Within GFN1-xTB (tight binding), cubic Ti$_{3}$SiC$_{4}$ (P-43m) is found to have a lowest optical phonon at the zone centre (negative if imaginary) of 153.9 cm⁻¹.
BiNaF4 (R-3m) was studied in DFT-LDA, where its lowest optical phonon at the zone centre (negative if imaginary) equals 87.41 cm⁻¹, its mean electronic relative permittivity equals 2.838, its long-wavelength refractive index (mean over directions) equals 1.685 and its birefringence (extraordinary less ordinary index) equals -0.033.
monoclinic InGa$_{5}$Sb$_{6}$ (Cm) was studied in PET-MAD-S 1.6 (machine-learned potential), where its lowest optical phonon at the zone centre (negative if imaginary) equals 42.42 cm⁻¹.
In experiments on Zr0.5Ti0.5O2 (Pbcn), the refractive index is 2.2 (film, at 500 nm). tetragonal ordered Zr$_{0.5}$Ti$_{0.5}$O$_{2}$ (I-4m2) (ε$_{biax}$ = +1% in the (001) plane) was studied in PBEsol+D3(BJ)-ATM, where its lowest optical phonon at the zone centre (negative if imaginary) equals -166.2 cm⁻¹, its mean electronic relative permittivity equals 5.598, its long-wavelength refractive index (mean over directions) equals 2.366 and its birefringence (extraordinary less ordinary index) equals -0.149.
Within GGA-PBEsol, rhombohedral BiScO$_{3}$ (R-3c) is found to have a lowest optical phonon at the zone centre (negative if imaginary) of -147.2 cm⁻¹.
rhombohedral ordered ZnSe$_{0.5}$Te$_{0.5}$ (R3m) was studied in GGA-PBE, where its lowest optical phonon at the zone centre (negative if imaginary) equals 45.05 cm⁻¹.
A two-dimensional crystal of PtS was studied in GGA-PBEsol, where its lowest optical phonon at the zone centre (negative if imaginary) equals 120.6 cm⁻¹.
Within GGA-PBEsol, SiSnO4 (P-4m2) is found to have a lowest optical phonon at the zone centre (negative if imaginary) of 88.11 cm⁻¹, a mean electronic relative permittivity of 4.681 and a long-wavelength refractive index (mean over directions) of 2.164.
Within PET-OMAD-S+D3(BJ) (machine-learned potential), trigonal ordered Hf$_{0.5}$Zr$_{0.5}$SSe (P-3m1) (ε$_{biax}$ = +1% in the (0001) plane) is found to have a lowest optical phonon at the zone centre (negative if imaginary) of 34.72 cm⁻¹.
A two-dimensional crystal of MoS$_{2}$ (cell parameters taken from MoSe$_{2}$) was studied in PET-OMat-S (machine-learned potential), where its lowest optical phonon at the zone centre (negative if imaginary) equals 261.5 cm⁻¹.
Within r²SCAN, α-Zr is found to have a lowest optical phonon at the zone centre (negative if imaginary) of 88.43 cm⁻¹.
Within MACE-MPA-0 (machine-learned potential), trigonal MgCd$_{2}$CoO$_{4}$ (P3m1) (remark: not the ground state) is found to have a lowest optical phonon at the zone centre (negative if imaginary) of 37.00 cm⁻¹.
Within GFN1-xTB (tight binding), monoclinic ordered AlP$_{0.2}$As$_{0.8}$ (Cm) is found to have a lowest optical phonon at the zone centre (negative if imaginary) of 58.84 cm⁻¹.
fluorite-type LaH$_{2}$ was studied in r²SCAN, where its lowest optical phonon at the zone centre (negative if imaginary) equals 804.1 cm⁻¹.
InGaSb2 (P3m1) was studied in GGA-PBE, where its lowest optical phonon at the zone centre (negative if imaginary) equals 31.73 cm⁻¹.
Within r²SCAN, Al5P3As2 (I-4m2) (-1.5% biaxial strain in the (110) plane) is found to have a lowest optical phonon at the zone centre (negative if imaginary) of 88.20 cm⁻¹, a mean electronic relative permittivity of 7.645 and a long-wavelength refractive index (mean over directions) of 2.765.
Within GGA-PBEsol, tetragonal ordered Hf$_{0.5}$Zr$_{0.5}$Se$_{2}$ (I-4m2) (-3% [001] uniaxial strain) is found to have a lowest optical phonon at the zone centre (negative if imaginary) of 15.47 cm⁻¹.
orthorhombic Ga$_{2}$AlN$_{3}$ (Imm2) (-1% [010] uniaxial strain) was studied in GGA-PBEsol, where its lowest optical phonon at the zone centre (negative if imaginary) equals 172.0 cm⁻¹, its mean electronic relative permittivity equals 5.421 and its long-wavelength refractive index (mean over directions) equals 2.328.
trigonal ordered Hg$_{0.25}$Zn$_{0.75}$Se$_{0.5}$Te$_{0.5}$ (P3m1) was studied in GGA-PBE, where its lowest optical phonon at the zone centre (negative if imaginary) equals 21.66 cm⁻¹.
Hg2SSe (P3m1) (+1% uniaxial strain along [0001]) was studied in Stillinger-Weber (force field), where its lowest optical phonon at the zone centre (negative if imaginary) equals 49.97 cm⁻¹.
Within GGA-PBEsol, cubic HfNiSi (F-43m) (at 16 GPa) is found to have a lowest optical phonon at the zone centre (negative if imaginary) of 281.5 cm⁻¹.
LuGa3 (Pm-3m) (+4.5% uniaxial strain along [111], other dimensions held) was studied in BLYP, where its lowest optical phonon at the zone centre (negative if imaginary) equals 69.49 cm⁻¹.
Within rev-vdW-DF2, 1T-HfSe2 (P-3m1) is found to have a lowest optical phonon at the zone centre (negative if imaginary) of 94.06 cm⁻¹.
Within GGA-PBE, rhombohedral ScGaO$_{3}$ (R32) is found to have a lowest optical phonon at the zone centre (negative if imaginary) of 157.8 cm⁻¹.